Simulation summary

1. trigonal Ni$_{12}$Si$_7$Zr$_2$ (space group P$\bar{3}$), -3.6% biaxial strain in the (11-20) plane, other dimensions held: HSE06 density of electronic states g(E) within roughly 0.4 eV on either side of the Fermi level 0.313 states/eV per atom, ΔE vs. the undeformed cell 46.95 meV/atom, mean in-plane stress (negative in compression) -18.94 GPa